Calculated properties

| crystal | case | method | remark | result |
|---|---|---|---|---|
| gas-phase reaction MoCl2(NH2)3 → MoCl2(NH2)2 + NH2 | - | ωB97M-V//PBE0-D3(BJ) | not checked against measurements | bond dissociation enthalpy at 298 K 259.7 kJ mol⁻¹; Gibbs free energy of reaction at 298 K and 1 bar 203 kJ mol⁻¹; Gibbs free energy of reaction at 500 K and 1 bar 166 kJ mol⁻¹; Gibbs free energy of reaction at 700 K and 1 bar 129 kJ mol⁻¹ |
| gas-phase reaction SiH3(OMe) → SiH2(OMe) + H | - | CCSD(T)//PBE0-D3(BJ) | - | bond dissociation enthalpy at 298 K 387.9 kJ mol⁻¹ |
| gas-phase reaction HfCl3 → HfCl2 + Cl | - | PBE0-D3(BJ) | not checked against measurements | bond dissociation enthalpy at 298 K 507.9 kJ mol⁻¹; reaction entropy change at 298 K, 1 bar 123 J/(mol K) |
| gas-phase reaction Ge(OSiMe3)4 → Ge(OSiMe3)3 + OSiMe3 | - | ωB97M-V//PBE0-D3(BJ) | not checked against measurements | bond dissociation enthalpy at 298 K 466.6 kJ mol⁻¹; Gibbs free energy of reaction at 298 K and 1 bar 406 kJ mol⁻¹; Gibbs free energy of reaction at 500 K and 1 bar 362 kJ mol⁻¹; Gibbs free energy of reaction at 700 K and 1 bar 318 kJ mol⁻¹ |
| gas-phase reaction PH2(OSiMe3) → PH2 + OSiMe3 | - | CCSD(T)//PBE0-D3(BJ) | not checked against measurements | bond dissociation enthalpy at 298 K 387.5 kJ mol⁻¹ |
| gas-phase reaction CoCl2(OH2) → CoCl2 + H2O | - | ωB97M-V//PBE0-D3(BJ) | this method missed its lab check | bond dissociation enthalpy at 298 K 64.4 kJ mol⁻¹; Gibbs free energy of reaction at 298 K and 1 bar 32 kJ mol⁻¹; Gibbs free energy of reaction at 500 K and 1 bar 10 kJ mol⁻¹; Gibbs free energy of reaction at 700 K and 1 bar -12 kJ mol⁻¹ |
| gas-phase reaction CrO2(OEt)2 → CrO2(OEt) + OEt | - | PBE0-D3(BJ) | not checked against measurements | bond dissociation enthalpy at 298 K 277.8 kJ mol⁻¹; reaction entropy change at 298 K, 1 bar 213 J/(mol K) |
| gas-phase reaction SbI → Sb + I | - | r2SCAN-D4//PBE0-D3(BJ) | - | bond dissociation enthalpy at 298 K 211.3 kJ mol⁻¹ |
| gas-phase reaction Ga(CH2SiMe3)Cl2 → GaCl2 + CH2SiMe3 | - | CCSD(T)//PBE0-D3(BJ) | not checked against measurements | bond dissociation enthalpy at 298 K 329.7 kJ mol⁻¹ |
| gas-phase reaction ReO3(NEtMe) → ReO3 + NEtMe | - | PBE0-D3(BJ) | not checked against measurements | bond dissociation enthalpy at 298 K 349.3 kJ mol⁻¹; reaction entropy change at 298 K, 1 bar 187 J/(mol K) |
| the gas-phase reaction SiCl4(PMe3) → SiCl4 + PMe3 | - | PBE0-D3(BJ) | not checked against measurements | bond dissociation enthalpy at 298 K 31.8 kJ mol⁻¹; reaction entropy change at 298 K, 1 bar 161 J/(mol K) |
| gas-phase reaction TiCp2(OEt)2 → TiCp2(OEt) + OEt | - | r2SCAN-D4//PBE0-D3(BJ) | not checked against measurements | bond dissociation enthalpy at 298 K 286.5 kJ mol⁻¹ |
| gas-phase reaction Nb(vinyl)F4 → NbF4 + vinyl | - | ωB97M-V//PBE0-D3(BJ) | not checked against measurements | bond dissociation enthalpy at 298 K 261.1 kJ mol⁻¹; Gibbs free energy of reaction at 298 K and 1 bar 208 kJ mol⁻¹; Gibbs free energy of reaction at 500 K and 1 bar 171 kJ mol⁻¹; Gibbs free energy of reaction at 700 K and 1 bar 135 kJ mol⁻¹ |
| gas-phase reaction As(NH2)3 → As(NH2)2 + NH2 | - | PBE0-D3(BJ) | not checked against measurements | bond dissociation enthalpy at 298 K 287.5 kJ mol⁻¹; reaction entropy change at 298 K, 1 bar 170 J/(mol K) |
| the gas-phase reaction Pt(PMe3)3 → Pt(PMe3)2 + PMe3 | - | r2SCAN-D4//PBE0-D3(BJ) | not checked against measurements | bond dissociation enthalpy at 298 K 104.0 kJ mol⁻¹ |
| gas-phase reaction Ru(PhEt)(tBu-dad) → Ru(tBu-dad) + PhEt | PhEt: ethylbenzene, tBu-dad: 1,4-di-tert-butyl-1,4-diazabutadiene | ωB97M-V//PBE0-D3(BJ) | not checked against measurements; a ground state's spin is unsure | bond dissociation enthalpy at 298 K 279.5 kJ mol⁻¹; Gibbs free energy of reaction at 298 K and 1 bar 206 kJ mol⁻¹; Gibbs free energy of reaction at 500 K and 1 bar 158 kJ mol⁻¹; Gibbs free energy of reaction at 700 K and 1 bar 111 kJ mol⁻¹ |
| the gas-phase reaction NbMeCl4 → NbCl4 + Me | - | ωB97M-V//PBE0-D3(BJ) | not checked against measurements | bond dissociation enthalpy at 298 K 155.5 kJ mol⁻¹; Gibbs free energy of reaction at 298 K and 1 bar 109 kJ mol⁻¹; Gibbs free energy of reaction at 500 K and 1 bar 76 kJ mol⁻¹; Gibbs free energy of reaction at 700 K and 1 bar 45 kJ mol⁻¹ |
| the gas-phase reaction W(iPr)Cl5 → WCl5 + iPr | - | PBE0-D3(BJ) | spin-orbit coupling is treated only roughly | bond dissociation enthalpy at 298 K 72.9 kJ mol⁻¹; reaction entropy change at 298 K, 1 bar 195 J/(mol K) |
| gas-phase reaction Rh(MeCp)(C4H6) → Rh(C4H6) + MeCp | C4H6: butadiene | r2SCAN-D4//PBE0-D3(BJ) | not checked against measurements | bond dissociation enthalpy at 298 K 424.7 kJ mol⁻¹ |
| gas-phase reaction CuI2 → CuI + I | - | ωB97M-V//PBE0-D3(BJ) | spin-orbit coupling is treated only roughly | bond dissociation enthalpy at 298 K 138.0 kJ mol⁻¹; Gibbs free energy of reaction at 298 K and 1 bar 102 kJ mol⁻¹; Gibbs free energy of reaction at 500 K and 1 bar 76 kJ mol⁻¹; Gibbs free energy of reaction at 700 K and 1 bar 50 kJ mol⁻¹ |
| gas-phase reaction Sb(NEtMe)3 → Sb(NEtMe)2 + NEtMe | - | CCSD(T)//PBE0-D3(BJ) | not checked against measurements | bond dissociation enthalpy at 298 K 237.6 kJ mol⁻¹ |
| gas-phase reaction Nb(iPr)F4 → NbF4 + iPr | - | ωB97M-V//PBE0-D3(BJ) | not checked against measurements | bond dissociation enthalpy at 298 K 202.6 kJ mol⁻¹; Gibbs free energy of reaction at 298 K and 1 bar 147 kJ mol⁻¹; Gibbs free energy of reaction at 500 K and 1 bar 109 kJ mol⁻¹; Gibbs free energy of reaction at 700 K and 1 bar 72 kJ mol⁻¹ |
| gas-phase reaction AgI → Ag + I | - | CCSD(T)//PBE0-D3(BJ) | - | bond dissociation enthalpy at 298 K 231.0 kJ mol⁻¹ |
| gas-phase reaction AsCl2I → AsCl2 + I | - | PBE0-D3(BJ) | - | bond dissociation enthalpy at 298 K 190.9 kJ mol⁻¹; reaction entropy change at 298 K, 1 bar 126 J/(mol K) |
| gas-phase reaction Cu(Me-amd)2 → Cu(Me-amd) + Me-amd | Me-amd: N,N'-dimethylacetamidinato | PBE0-D3(BJ) | not checked against measurements | bond dissociation enthalpy at 298 K 278.9 kJ mol⁻¹; reaction entropy change at 298 K, 1 bar 170 J/(mol K) |
| gas-phase reaction VBr4 → VBr3 + Br | - | ωB97M-V//PBE0-D3(BJ) | unsure, as CCSD(T) disagrees; the program warned about an electronic state | bond dissociation enthalpy at 298 K 201.5 kJ mol⁻¹; Gibbs free energy of reaction at 298 K and 1 bar 158 kJ mol⁻¹; Gibbs free energy of reaction at 500 K and 1 bar 128 kJ mol⁻¹; Gibbs free energy of reaction at 700 K and 1 bar 97 kJ mol⁻¹ |
| the gas-phase reaction ZnCl2(thf) → ZnCl2 + THF | thf: tetrahydrofuran | PBE0-D3(BJ) | not checked against measurements | bond dissociation enthalpy at 298 K 71.3 kJ mol⁻¹; reaction entropy change at 298 K, 1 bar 139 J/(mol K) |
| gas-phase reaction WF5(OH) → WF4(OH) + F | - | ωB97M(2)//PBE0-D3(BJ) | - | bond dissociation enthalpy at 298 K 461.1 kJ mol⁻¹ |
| gas-phase reaction SnMe(OH)3 → Sn(OH)3 + Me | - | ωB97M(2)//PBE0-D3(BJ) | - | bond dissociation enthalpy at 298 K 294.6 kJ mol⁻¹ |
| the gas-phase reaction Zr(NMe2)4(PMe3) → Zr(NMe2)4 + PMe3 | - | ωB97M(2)//PBE0-D3(BJ) | not checked against measurements | bond dissociation enthalpy at 298 K 49.1 kJ mol⁻¹ |
| gas-phase reaction B(NMe2) → B + NMe2 | - | ωB97M-V//PBE0-D3(BJ) | not checked against measurements | bond dissociation enthalpy at 298 K 512.9 kJ mol⁻¹; Gibbs free energy of reaction at 298 K and 1 bar 470 kJ mol⁻¹; Gibbs free energy of reaction at 500 K and 1 bar 441 kJ mol⁻¹; Gibbs free energy of reaction at 700 K and 1 bar 413 kJ mol⁻¹ |
| gas-phase reaction SnCl(NMe2)3 → Sn(NMe2)3 + Cl | - | r2SCAN-D4//PBE0-D3(BJ) | - | bond dissociation enthalpy at 298 K 345.3 kJ mol⁻¹ |